Calculated properties

Crystal, Symmetry, experiment, Method, Remark, Result
YCuTe2, "P3m1, trigonal", -, r2SCAN+rVV10 and r2SCAN, signs depend on the cell's orientation, piezoelectric stress coefficient e15 -0.19 C m⁻²; piezoelectric stress coefficient e22 0.08 C m⁻²; piezoelectric stress coefficient e31 -0.10 C m⁻²; piezoelectric stress coefficient e33 -0.27 C m⁻²
MgW4O12, "P1, triclinic", -, r2SCAN+U and HSE06, signs depend on the cell's orientation, piezoelectric stress coefficient e31 -0.49 C m⁻²; piezoelectric stress coefficient e32 -0.73 C m⁻²; piezoelectric stress coefficient e33 1.04 C m⁻²; piezoelectric stress coefficient e34 -0.22 C m⁻²; piezoelectric stress coefficient e35 0.13 C m⁻²; piezoelectric stress coefficient e36 0.03 C m⁻²
DyAgTe2, "P-42_1m, tetragonal", -, r2SCAN+rVV10 and r2SCAN, signs depend on the cell's orientation, piezoelectric stress coefficient e14 -0.11 C m⁻²; piezoelectric stress coefficient e36 -0.61 C m⁻²
CuGaI4, "I-4, tetragonal", -, r2SCAN+rVV10 and r2SCAN, signs depend on the cell's orientation, piezoelectric stress coefficient e14 -0.01 C m⁻²; piezoelectric stress coefficient e15 0.03 C m⁻²; piezoelectric stress coefficient e31 0.01 C m⁻²; piezoelectric stress coefficient e36 -0.07 C m⁻²
GdY3O6, "C2, monoclinic", -, r2SCAN and HSE06, signs depend on the cell's orientation, piezoelectric stress coefficient e34 0.02 C m⁻²; piezoelectric stress coefficient e36 0.00 C m⁻²
HfZr2Ni4Sb4, I-42m, -, r²SCAN, signs depend on the cell's orientation, piezoelectric stress coefficient e14 0.00 C m⁻²; piezoelectric stress coefficient e36 0.03 C m⁻²
wurtzite CdSe, "P6_3mc, hexagonal", "piezoelectric coefficient e15 = -0.138 C/m² (wurtzite), piezoelectric coefficient e31 = -0.16 C/m² (hexagonal, class 6mm), piezoelectric coefficient e33 = 0.347 C/m² (298 K)", r2SCAN+rVV10 and r2SCAN, signs depend on the cell's orientation, piezoelectric stress coefficient e15 -0.15 C m⁻²; piezoelectric stress coefficient e31 -0.19 C m⁻²; piezoelectric stress coefficient e33 0.32 C m⁻²
BaSrMo2O8, "I-4m2, tetragonal", -, r²SCAN, signs depend on the cell's orientation, piezoelectric stress coefficient e15 0.06 C m⁻²; piezoelectric stress coefficient e31 0.01 C m⁻²
Zn3GaB6PO12, R3m, -, r²SCAN, signs depend on the cell's orientation, piezoelectric stress coefficient e15 0.09 C m⁻²; piezoelectric stress coefficient e22 -0.13 C m⁻²; piezoelectric stress coefficient e31 0.12 C m⁻²; piezoelectric stress coefficient e33 -0.02 C m⁻²
SrCaLaSbO6, Pc, -, r²SCAN, signs depend on the cell's orientation, piezoelectric stress coefficient e31 0.14 C m⁻²; piezoelectric stress coefficient e32 -0.30 C m⁻²; piezoelectric stress coefficient e33 -0.16 C m⁻²; piezoelectric stress coefficient e35 0.13 C m⁻²
InNb3(PO4)6, "R3, rhombohedral", -, r²SCAN, signs depend on the cell's orientation, piezoelectric stress coefficient e11 0.04 C m⁻²; piezoelectric stress coefficient e14 -0.07 C m⁻²; piezoelectric stress coefficient e15 0.08 C m⁻²; piezoelectric stress coefficient e22 0.07 C m⁻²; piezoelectric stress coefficient e31 0.19 C m⁻²; piezoelectric stress coefficient e33 0.03 C m⁻²
Ca4Al3CrSiBO14, "P1, triclinic", -, r2SCAN+U and HSE06, signs depend on the cell's orientation, piezoelectric stress coefficient e11 -0.12 C m⁻²; piezoelectric stress coefficient e12 -0.17 C m⁻²; piezoelectric stress coefficient e13 -0.19 C m⁻²; piezoelectric stress coefficient e14 -0.12 C m⁻²; piezoelectric stress coefficient e15 -0.20 C m⁻²; piezoelectric stress coefficient e16 0.03 C m⁻²
VRuAs, "F-43m, cubic", -, r²SCAN, signs depend on the cell's orientation, piezoelectric stress coefficient e14 -1.58 C m⁻²
ordered Mg0.75Zn0.25Se, "P-43m, cubic", -, r2SCAN+rVV10 and r2SCAN, signs depend on the cell's orientation, piezoelectric stress coefficient e14 0.21 C m⁻²
Ag2BeGeSe4, "I-4, tetragonal", -, r²SCAN, signs depend on the cell's orientation, piezoelectric stress coefficient e14 0.32 C m⁻²; piezoelectric stress coefficient e15 0.00 C m⁻²; piezoelectric stress coefficient e31 0.00 C m⁻²; piezoelectric stress coefficient e36 -0.03 C m⁻²
Ba2ScAlSe5, "Cmc2_1, orthorhombic", -, r2SCAN+rVV10 and r2SCAN, signs depend on the cell's orientation, piezoelectric stress coefficient e15 0.05 C m⁻²; piezoelectric stress coefficient e24 0.00 C m⁻²; piezoelectric stress coefficient e31 -0.04 C m⁻²; piezoelectric stress coefficient e32 0.33 C m⁻²; piezoelectric stress coefficient e33 -0.12 C m⁻²
ordered Mg0.8Zn0.2Se, "R3m, rhombohedral", -, r2SCAN+rVV10 and r2SCAN, signs depend on the cell's orientation, piezoelectric stress coefficient e15 0.14 C m⁻²; piezoelectric stress coefficient e22 0.15 C m⁻²; piezoelectric stress coefficient e31 0.12 C m⁻²; piezoelectric stress coefficient e33 -0.23 C m⁻²
ordered Mg0.25Cd0.75S, "P-43m, cubic", -, r2SCAN+rVV10 and r2SCAN, signs depend on the cell's orientation, piezoelectric stress coefficient e14 0.34 C m⁻²
Mg3SeS2, Cc, -, r²SCAN, signs depend on the cell's orientation, piezoelectric stress coefficient e11 0.22 C m⁻²; piezoelectric stress coefficient e12 -0.23 C m⁻²; piezoelectric stress coefficient e13 0.00 C m⁻²; piezoelectric stress coefficient e15 0.16 C m⁻²; piezoelectric stress coefficient e24 0.16 C m⁻²; piezoelectric stress coefficient e26 -0.23 C m⁻²
LaMg2H7, "P4_12_12, tetragonal", -, r²SCAN, signs depend on the cell's orientation, piezoelectric stress coefficient e14 -0.06 C m⁻²
Nb2MoO8, P1, -, r²SCAN, signs depend on the cell's orientation, piezoelectric stress coefficient e21 -0.26 C m⁻²; piezoelectric stress coefficient e22 1.03 C m⁻²; piezoelectric stress coefficient e23 -0.14 C m⁻²; piezoelectric stress coefficient e24 -0.01 C m⁻²; piezoelectric stress coefficient e25 -0.02 C m⁻²; piezoelectric stress coefficient e26 0.03 C m⁻²
EuMgH4, "Cmc2_1, orthorhombic", -, r2SCAN and HSE06, signs depend on the cell's orientation, piezoelectric stress coefficient e15 -0.15 C m⁻²; piezoelectric stress coefficient e24 0.15 C m⁻²; piezoelectric stress coefficient e31 0.40 C m⁻²; piezoelectric stress coefficient e32 -0.13 C m⁻²; piezoelectric stress coefficient e33 -0.62 C m⁻²
Hf3O3N2, "Cm, monoclinic", -, r²SCAN, signs depend on the cell's orientation, piezoelectric stress coefficient e11 0.03 C m⁻²; piezoelectric stress coefficient e12 0.13 C m⁻²; piezoelectric stress coefficient e13 0.19 C m⁻²; piezoelectric stress coefficient e15 0.04 C m⁻²; piezoelectric stress coefficient e24 0.13 C m⁻²; piezoelectric stress coefficient e26 0.07 C m⁻²
MgFe(SeO4)2, "I-4m2, tetragonal", -, r2SCAN+U and HSE06, signs depend on the cell's orientation, piezoelectric stress coefficient e15 -0.23 C m⁻²; piezoelectric stress coefficient e31 -0.07 C m⁻²
CaCu2SnS4, "I-42m, tetragonal", -, r²SCAN, signs depend on the cell's orientation, piezoelectric stress coefficient e14 -0.39 C m⁻²; piezoelectric stress coefficient e36 -0.35 C m⁻²
Sr3CaHf4O12, Pm, -, r²SCAN, signs depend on the cell's orientation, piezoelectric stress coefficient e31 -0.14 C m⁻²; piezoelectric stress coefficient e32 0.25 C m⁻²; piezoelectric stress coefficient e33 -0.14 C m⁻²; piezoelectric stress coefficient e35 -0.16 C m⁻²
Ba2MoO5, Pna21, -, r²SCAN, signs depend on the cell's orientation, piezoelectric stress coefficient e15 0.34 C m⁻²; piezoelectric stress coefficient e24 0.07 C m⁻²; piezoelectric stress coefficient e31 1.36 C m⁻²; piezoelectric stress coefficient e32 0.36 C m⁻²; piezoelectric stress coefficient e33 2.67 C m⁻²
Sr2ZnAs2, Cmc21, -, r2SCAN+rVV10 and r2SCAN, signs depend on the cell's orientation, piezoelectric stress coefficient e15 -0.08 C m⁻²; piezoelectric stress coefficient e24 -0.47 C m⁻²; piezoelectric stress coefficient e31 -0.02 C m⁻²; piezoelectric stress coefficient e32 -0.84 C m⁻²; piezoelectric stress coefficient e33 0.92 C m⁻²
SrMg2Ga2N4, Cm, -, r²SCAN, signs depend on the cell's orientation, piezoelectric stress coefficient e11 -0.56 C m⁻²; piezoelectric stress coefficient e12 0.04 C m⁻²; piezoelectric stress coefficient e13 0.05 C m⁻²; piezoelectric stress coefficient e15 -0.13 C m⁻²; piezoelectric stress coefficient e24 -0.01 C m⁻²; piezoelectric stress coefficient e26 -0.17 C m⁻²
La3CuSiSe7, P63, -, r2SCAN+rVV10 and r2SCAN, signs depend on the cell's orientation, piezoelectric stress coefficient e14 -0.04 C m⁻²; piezoelectric stress coefficient e15 -0.20 C m⁻²; piezoelectric stress coefficient e31 -0.40 C m⁻²; piezoelectric stress coefficient e33 0.48 C m⁻²
Ca2NbO3N, "Cmc2_1, orthorhombic", -, r²SCAN, signs depend on the cell's orientation, piezoelectric stress coefficient e15 -0.04 C m⁻²; piezoelectric stress coefficient e24 0.43 C m⁻²; piezoelectric stress coefficient e31 -0.32 C m⁻²; piezoelectric stress coefficient e32 0.58 C m⁻²; piezoelectric stress coefficient e33 2.12 C m⁻²
MnRhSnO6, "P4_2nm, tetragonal", -, PBEsol+U, signs depend on the cell's orientation, piezoelectric stress coefficient e15 0.05 C m⁻²; piezoelectric stress coefficient e31 0.08 C m⁻²; piezoelectric stress coefficient e33 -0.01 C m⁻²